Calculated properties

Crystal & Symmetry & System & Method & Remark & Result \\
\hline
Ba$_{3}$Nb$_{2}$O$_{9}$Sr & P$\bar{3}$m1 & Re$_{Nb}$ center, 25% Re-doped & r2SCAN+rVV10 & doubtful: differences from other cells or methods may come from unequal k-meshes, smearings or other settings & maximum site-projected spin moment 0.967 Bohr magnetons \\
ordered Hg$_{0.4}$Zn$_{0.6}$Se$_{0.2}$Te$_{0.8}$ & R3m & (11$\bar{2}$0) surface plane, 6.5-Å-thick slab & r²SCAN & - & computed minimum direct band gap 1.470 eV \\
Mo$_{3}$Ti & Cmmm & (010) surface plane, 6.7-Å-thick slab & HSE & - & computed E$_{g}$ 0.0 eV \\
Ag$_{2}$Co$_{3}$ & P3m1 & Pd$_{Ag}$ center (site 3 of 4), 8.33% Pd-doped & SCAN+rVV10 & - & density of electronic states g(E) within roughly 0.4 eV on either side of the Fermi level 0.708 states/eV per atom; spin polarization ratio near the Fermi energy -63.73 %; M$_{tot}$ per cell 33.26 Bohr magnetons; maximum site-projected spin moment 2.030 Bohr magnetons \\
Pd$_{7}$Y & Fm$\bar{3}$m & neutral H$_{i}$ center, 32-atom supercell & r2SCAN+SOC & doubtful & density of electronic states g(E) within roughly 0.4 eV on either side of the Fermi level 0.956 states/eV per atom \\
Ag$_{5}$Pd$_{2}$ & C2/m & neutral Vac$_{Pd}$ center, 28-atom supercell, Ag-rich conditions & HSE & doubtful: it includes the strain energy of another functional's geometry & ΔE$_{f}$ 0.7 eV \\
Co$_{2}$NiPt$_{3}$ & P$\bar{3}$ & - & HSEsol & doubtful: the cells may be in different spin or electronic states, so their differences needn't come from the stated change & density of electronic states g(E) within roughly 0.4 eV on either side of the Fermi level 0.360 states/eV per atom; spin polarization ratio near the Fermi energy -23.49 %; maximum site-projected spin moment 2.281 Bohr magnetons \\
beta-C$_{2}$O$_{4}$Zn & - & Cd$_{Zn}$ center, 1 of 4 replaced & r2SCAN+D3(BJ) & - & energy of substitution 0.6 eV \\
Ca6ZnGa & I4/mmm & (100) surface, 7.8 Å film & HSE & - & density of electronic states g(E) within roughly 0.2 eV on either side of the Fermi level 0.748 states/eV per atom \\
Ge$_{2}$IrNi$_{6}$RuSi$_{6}$ & R3 & - & SevenNet-l3i5 (machine-learned potential) & - & mean atomic volume 12 Å³/atom \\
AsCaCu & P$\bar{6}$2m & - & MACE-MPA-0 (machine-learned potential) & - & bulk modulus K 64 GPa \\
ordered Ga$_{1.5}$Al$_{0.5}$NP & P1 & neutral Ga$_{P}$ center (site 2 of 4), 32-atom host supercell, chemical potentials taken from the elemental phases & HSE & doubtful: it includes the strain energy of another functional's geometry & ΔE$_{f}$ 3.3 eV \\
CdSe$_{2}$Sn & P4/mmm & (110) surface plane, 11.6-Å-thick slab & GGA-PBEsol & - & work function 4.3 eV \\
GaMg$_{2}$ & P$\bar{6}$2c & Sn$_{Mg}$ center (13-fold site), 2.78% Sn-doped & GGA-PBEsol & - & unit-cell parameter a 7.801 Å; unit-cell edge length c 6.761 Å; mean dopant–neighbour distance over the 13 closest atoms 3.152 Å; ΔV/V (per-atom volumes) 0.255 % \\
Pb$_{3}$SeSn$_{2}$Te$_{4}$ & I4/mmm & (110) surface plane, 6.3-Å-thick slab & r²SCAN & - & conduction band minimum below the vacuum level 3.4 eV \\
Ga3Al5P2As6 & R3m & neutral H interstitial, 48-atom cell & HSE & - & computed maximum bandgap in the neighbourhood of the Fermi energy 1.089 eV; computed E$_{gap}$ (HOMO-LUMO) 0.000 eV \\
Ba2SrAg & R3m & neutral Sr vacancy, 28-atom cell, from the pure elements & r²SCAN & - & ΔE$_{f}$ 1.0 eV \\
Ga$_{6}$P$_{5}$Sb & Cm & neutral Ga$_{P}$ center (site 3 of 3), 36-atom supercell & HSE & - & computed E$_{gap}$ (HOMO-LUMO) 0.156 eV \\
Hf2FeIn & P4/mmm & (110) surface, 6.4 Å film & HSE & - & computed E$_{g}$ 0.0 eV \\
CsSiTe$_{3}$ & Cc & Bi$_{Te}$ center (site 2 of 6), 1 of 24 replaced & HSE & - & computed maximum bandgap in the neighbourhood of the Fermi energy 0.943 eV; computed E$_{gap}$ (HOMO-LUMO) 0.943 eV; M$_{tot}$ per cell 1 Bohr magnetons; maximum site-projected spin moment 0.313 Bohr magnetons \\
ordered VCl$_{1.5}$Br$_{1.5}$ & P$\bar{6}$2m & Mn$_{V}$ center, 1 of 6 replaced & r2SCAN+D3(BJ) & - & unit-cell parameter a 6.306 Å; unit-cell edge length c 6.032 Å; mean dopant–neighbour distance over the 6 closest atoms 2.514 Å; ΔV/V (per-atom volumes) 0.807 % \\
Chevrel-phase Mo$_{6}$Se$_{8}$Sn & - & neutral Vac$_{Mo}$ center, 30-atom host supercell, chemical potentials taken from the elemental phases & SevenNet-l3i5 (machine-learned potential) & - & ΔE$_{f}$ 1.7 eV \\
MgNZr$_{2}$ & R3m & neutral Vac$_{Mg}$ center, 28-atom supercell & r2SCAN+rVV10 & - & density of electronic states g(E) within roughly 0.4 eV on either side of the Fermi level 0.639 states/eV per atom \\
K2TeBr4I2 & C2/m & neutral I vacancy, 36-atom cell & r2SCAN+rVV10 & - & computed maximum bandgap in the neighbourhood of the Fermi energy 0.804 eV; computed E$_{gap}$ (HOMO-LUMO) 0.804 eV \\